Computed values

- N on O's site near the interface of amorphous Al2O3 on amorphous InGaZnO4, 1.8 Å into the amorphous InGaZnO4 from interface 2, at a site bonded to 2 In + 2 Zn, Fermi level at the VBM of amorphous InGaZnO4, against N2 molecules and O2 molecules: HSE06 (remark: one site in one model; includes a wider rearrangement of the stack; not converged with the cell's size; not checked against measurements) formation energy, charge state +2 1.75 eV
- interstitial H near the interface of Al2SiO5 on GaN(0001), 1.8 Å into the GaN from interface 1, the Ga face, (0001), of GaN against Al2SiO5, bonded to 1 N at charge +1, bonded to 1 Ga at charge -1, Fermi level at the VBM of GaN, against H2 molecules: HSE06 (remark: one site in one model; its depth differs with its charge; not checked against measurements) formation energy, charge state -1 4.15 eV
- atomic hydrogen adsorbed on the Al-terminated (100) surface of RuAl with 22.3 preadsorbed oxygen atoms per nm², cell cross-section 1.07 nm^2: r2SCAN+rVV10//rev-vdW-DF2 (remark: the same calculation in rev-vdW-DF2 missed its lab check on clean surfaces; the surface itself rearranges; may include a further rebuilding of the surface) reaction energy of formation from gaseous H2 -0.14 eV
- COOH adsorbate on Rh(111) predosed with 1.3 hfac per square nanometre, 1.57 nm² cell, hfac: hexafluoroacetylacetonate: rev-vdW-DF2 (remark: this method missed its lab check on clean surfaces) formation energy (gas-phase references: H2O, CH4, H2) 0.97 eV
- F_O defect in a-In-Ga-O (In/Ga = 3/1), Fermi level at the conduction band edge, reference states ½F2 and ½O2, oxygen site with original nearest neighbors Ga (1.82 Å) and In (2.23, 2.24 Å): HSE06 (relaxed in HSE06) (remark: a learned potential made the glass; not checked against measurements; one site in one model) formation energy of the defect in the +1 charge state -1.24 eV
- HfHCp(NH)Cl adsorbed on Hf/N-terminated HfN(100): r2SCAN+rVV10//rev-vdW-DF2 (remark: the same calculation in rev-vdW-DF2 missed its lab check) E_form (ref. Hf(s), CH4(g), HCl(g), NH3(g), H2(g)) -0.67 eV
- silicon vacancy near the interface between SiO2 and Si0.75Ge0.25(110) strained to the Si lattice, interface 1, 0.8 Å into the Si0.75Ge0.25 layer, first shell 1 O + 3 Si, E_F at the VBM (Si0.75Ge0.25), μ_Si from elemental Si: HISS (remark: one site in one model; includes a wider rearrangement of the stack; a charge may be bound only by the small cell; not checked against measurements) formation energy, charge state 0 2.40 eV
- CH3C(C)NH2 adsorbed on Co/Si-terminated CoSi2(110): optB88-vdW//rev-vdW-DF2 (remark: the same calculation in rev-vdW-DF2 missed its lab check) formation energy (gas-phase references: CH4, NH3, H2) 2.73 eV
- substitutional Ga on the Al site near the interface of Al2O3 on Al0.25Ga0.75N(0001), 0.9 Å into the amorphous Al2O3 from interface 2, the N face, (000-1), of Al0.25Ga0.75N against Al2O3, at a site bonded to 1 N + 3 O, Fermi level at the VBM of Al0.25Ga0.75N, against α-Ga and fcc Al: r²SCAN (remark: one site in one model; not checked against measurements) formation energy, charge state +1 3.51 eV, formation energy, charge state 0 2.63 eV
- interstitial H atom near the interface of Si3N4 with GaN(1-100), 1.3 Å into the amorphous Si3N4 from interface 2, bonded to 1 N at charge +1, bonded to 1 Si at charge -1, Fermi level at the VBM of GaN, against H2 molecules: r²SCAN (remark: one site in one model; not checked against measurements) formation energy, charge state -1 3.64 eV
- O-vacancy defect in an a-Ga-Sn-O film composition of Ga:Sn = 1:1 (atomic), averaged over 5 sites, each O site surrounded by 1 Ga + 2 Sn, Fermi level at the conduction band minimum, referenced to ½O2: HSE06 (remark: a learned potential made the glass; not checked against measurements; some of its traps are shallow in r2SCAN, and may ionise in a larger cell; at some sites another trap is over 1 eV lower) formation energy of the defect in the 0 charge state 3.03 eV
- CHCN on the Al/Cu-terminated η2-CuAl(001) surface, with a the longest and b the shortest cell axis: r2SCAN+rVV10//rev-vdW-DF2 (remark: the same calculation in rev-vdW-DF2 missed its lab check) formation energy (gas-phase references: CH4, NH3, H2) 3.09 eV
- adsorbed CNH on Al-terminated Ni2Al3(10-11): RPBE//rev-vdW-DF2 (remark: the same calculation in rev-vdW-DF2 missed its lab check) formation energy (gas-phase references: CH4, NH3, H2) 2.09 eV
- atomic H on the (10-15) facet of Ru precovered with 2.4 N,N′-dimethylacetamidinate ligands per square nanometre, 1.69 nm² cell, Me-amd: N,N'-dimethylacetamidinate: r2SCAN+rVV10//rev-vdW-DF2 (remark: the same calculation in rev-vdW-DF2 missed its lab check on clean surfaces) reaction energy of formation from gaseous H2 -0.68 eV
- interstitial O in amorphous In-Ga-Zn-O with an In:Ga:Zn atomic ratio of 1:4:1, site adopting a peroxide structure at charge 0, where one O sits 1.94 Å from Ga and 2.22 Å from In, and the other 1.93 and 2.27 Å from two Ga, electron chemical potential at the CBM, energies relative to ½O2: r²SCAN (remark: a learned potential made the glass; not checked against measurements, and a related check on crystals missed; a single hole may be bound too weakly; one site in one model; a lower form of another sort isn't counted) formation energy of the defect in the -1 charge state -0.22 eV
- SiH3 on Co/Si-terminated CoSi(100) with preadsorbed Cp (1.9 nm⁻²), cell cross-section 1.56 nm^2: r2SCAN+rVV10//rev-vdW-DF2 (remark: the same calculation in rev-vdW-DF2 missed its lab check on clean surfaces; the slab's lower magnetic state isn't used) reaction energy of formation from gaseous SiH4 and gaseous H2 -1.50 eV